bare bixbyite-type Y2O3(111), top Y atom (originally bonded to 5 O) carrying 2 dmae (the surface has 2 H on its O atoms; dmae = 2-dimethylaminoethoxide), 1.94 nm² supercell | r2SCAN+rVV10 (remark: a state may be metastable) | Bader charge on Y: 2.17 e | net Bader charge of all ligands: -1.63 e | outward displacement of the Y atom: -0.04 Å | shortest bond distance from the Y atom to the surface: 2.08 Å | number of surface bonds retained by the Y atom: 3